Simulation summary

ordered Hg0.25Zn0.75S (P-43m, no. 215), (110) slab by r2SCAN+rVV10 (remark: on (110), with the saddle 0.31 eV below the gas) => E_a(H2O(g) dissociative adsorption, this run's XC functional) 0.00 eV